Computed values

## Cs2Rb2PtO4 [C2/m, No. 12]
r2SCAN results
hole mass (along a): 5.0 m_e
hole mass (along b): 9.1 m_e